Calculated properties

[CHGNet 0.3.0+D3(BJ) (machine-learned potential)] HfZr2S5Te in P1, +2% biaxial strain in the (001) plane: elastic strain energy = 3.335 meV atom⁻¹, ⟨σ_∥⟩ (tension positive) = 1.116 GPa
[HSE06+D3(BJ)] orthorhombic aluminum oxide bromide (AlOBr) in No. 59: calculated band gap = 5.7 eV